Compound	Symmetry	Theory	Result
intermetallic Sr$_{2}$MgPt$_{2}$Sn$_{3}$	Cm	DFT-r2SCAN	worst-axis resistivity scaling figure of merit ρ$_{0}$ × λ 39.2 ×10⁻¹⁶ Ω m²
Ba2MgPd4Ge3	P-4m2	DFT-r2SCAN	elastic tensor component C$_{11}$ 108 GPa; elastic tensor component C$_{12}$ 56.9 GPa; elastic tensor component C$_{13}$ 66.3 GPa; elastic tensor component C$_{33}$ 84.3 GPa; elastic tensor component C$_{44}$ 36.0 GPa; elastic tensor component C$_{66}$ 11.5 GPa